Simulation summary

[GGA-PBEsol] β-germanium nitride (P63/m): average volume per atom = 12.6 Å³ per atom